## Si<sub>2</sub>GeC (space group P-4m2, no. 115)
DFT-PBEsol results
remark: doubtful: the cell and its end members may not have kept one structure
energy of mixing from SiC and SiGe in the F-43m structure: 410.4 meV/atom